Computed values

crystal & system & theory & remark & result \\
\hline
a-SiO2 (4.1 OH/nm²) & reaction O-H* + Ru(EtCp)(dmpd) → O-Ru(EtCp)* + Hdmpd (Ru(EtCp)(dmpd) = (2,4-dimethylpentadienyl)(ethylcyclopentadienyl)ruthenium) at a full inhibitor layer of trimethoxy(propyl)silane (bound by Si(nPr)(OMe)3 + H* → SiC5H13O2* + CH4O; 2.8 per nm²), 1.45 nm² supercell & r²SCAN+rVV10 & not checked against measurements; from a constrained structure, not a true saddle; one patch of a glass that a learned potential made; the slab has a lower form & E_TS relative to the separated reactants 3.44 eV; reaction barrier from the adsorbed state 4.09 eV; E_TS(inhibited) − E_TS(uninhibited), each at its best site 4.00 eV \\
amorphous Si3N4, surface groups: 4.3 NH2/nm² + 4.3 NH/nm² & reaction [C2H3O2]* + Mo(NMe2)4 → NMe2* + [C2H3O2]Mo(NMe2)3 (Mo(NMe2)4 = tetrakis(dimethylamido)molybdenum) at a full inhibitor layer of acetic acid (bound by AcOH + NH2* → C2H3O2* + NH3; 4.3 per nm²), less one molecule per cell,, 1.16 nm² supercell & HSE06-D3(BJ)//r²SCAN+rVV10 & not checked against measurements; an unconfirmed saddle; its edge-sharing tetrahedra may be unusually reactive; one patch of a glass that a learned potential made; the slab has a lower form & E_TS relative to the separated reactants 1.74 eV; reaction barrier from the adsorbed state 2.60 eV \\
bare (0001) face of ruthenium & reaction Ru(EtCp)2 → C14H17Ru* + H* (by C-H scission; Ru(EtCp)2 = bis(ethylcyclopentadienyl)ruthenium) at a full inhibitor layer of bis(dimethylamino)dimethylsilane (bound by SiMe2(NMe2)2 → SiC6H17N2* + ½ H2; 1.9 per nm²), 1.57 nm² supercell & r²SCAN+rVV10 & not checked against measurements; an unconfirmed saddle; the inhibitors move aside, over an unknown barrier & E_TS relative to the separated reactants 0.22 eV; reaction barrier from the adsorbed state 1.01 eV; E_TS(inhibited) − E_TS(uninhibited), each at its best site 2.51 eV \\
a-HfO2 (6.7 OH/nm²) & reaction O-H* + HfCl4 → O-HfCl3* + HCl at a full inhibitor layer of ethanethiol (bound by EtSH + OH* → C2H5S* + H2O; 3.3 per nm²), less one molecule per cell,, 1.19 nm² supercell & rev-vdW-DF2//r²SCAN+rVV10 & not checked against measurements; one patch of a glass that a learned potential made & E_TS relative to the separated reactants -0.36 eV; reaction barrier from the adsorbed state 1.31 eV; E_TS(inhibited) − E_TS(uninhibited), each at its best site 0.96 eV; energy of the separated products relative to the separated reactants -0.33 eV \\
bare (110) face of tungsten & reaction Ta(NtBu)(NMe2)3 → Ta(NtBu)(NMe2)2* + NMe2* (Ta(NtBu)(NMe2)3 = (tert-butylimido)tris(dimethylamido)tantalum) at a full inhibitor layer of (dimethylamino)trimethylsilane (bound by SiMe3(NMe2) → SiC5H14N* + ½ H2; 2.0 per nm²), 1.48 nm² supercell & optB88-vdW//r²SCAN+rVV10 & not checked against measurements; the inhibitors move aside, over an unknown barrier & E_TS relative to the separated reactants 1.79 eV; reaction barrier from the adsorbed state 2.76 eV; E_TS(inhibited) − E_TS(uninhibited), each at its best site 5.50 eV; reaction energy before product desorption, relative to the separated reactants 1.34 eV \\
a-Al2O3 (7.2 OH/nm²) & reaction O-H* + WF6 → O-WF5* + HF at a full inhibitor layer of aniline (bound by aniline + OH* → C6H6N* + H2O; 4.5 per nm²), 1.11 nm² supercell & optB88-vdW//r²SCAN+rVV10 & not checked against measurements; a higher saddle may lie on the way; an unconfirmed saddle; one patch of a glass that a learned potential made; the slab has a lower form & E_TS relative to the separated reactants 2.16 eV; reaction barrier from the adsorbed state 2.57 eV; E_TS(inhibited) − E_TS(uninhibited), each at its best site 2.79 eV \\
bare Mo(110) & reaction MoCl5 → MoCl4* + Cl* at a full inhibitor layer of trimethylamine (bound by NMe3 → C3H8N* + ½ H2; 3.3 per nm²), less one molecule per cell,, 1.54 nm² cell & rev-vdW-DF2//r²SCAN+rVV10 & not checked against measurements; from a constrained structure, not a true saddle; other bonds change too & E_TS relative to the separated reactants -4.94 eV; reaction barrier from the adsorbed state 0.35 eV \\
clean TiN(100) & reaction RuO4 → RuO3* + O* at a full inhibitor layer of trichloro(propyl)silane (bound by Si(nPr)Cl3 → SiC3H7Cl2* + Cl*; 1.7 per nm²), 1.78 nm² supercell & optB88-vdW//r²SCAN+rVV10 & not checked against measurements; its electronic state is in doubt & E_TS relative to the separated reactants -3.91 eV; reaction barrier from the adsorbed state 1.57 eV; E_TS(inhibited) − E_TS(uninhibited), each at its best site 2.16 eV; reaction energy before product desorption, relative to the separated reactants -4.25 eV \\